Compound; System; Functional; Remark; Interstitial-H binding energy (positive if bound) relative to 2 separate H_i 5.0 Å into amorphous SiO2, Fermi energy at the a-InGaZnO4 gap center [eV]
single oxygen vacancy with 2 extra H near the amorphous SiO2/amorphous InGaZnO4 heterointerface (model 2); within non-crystalline InGaZnO4, 0.5 Å from interface no. 2; hybrid DFT (HSE06); "one site in one model; the defect moves or rebonds away from this site; a lower structure may be missing; the passivant doesn't stay bonded at the defect; binding against interstitial H probably comes from the glass's unlike sites, not an attraction; a nearby site is lower; a lower state of another sort isn't counted; includes a wider rearrangement of the stack; an unsure charge correction; not checked against measurements"; 0.66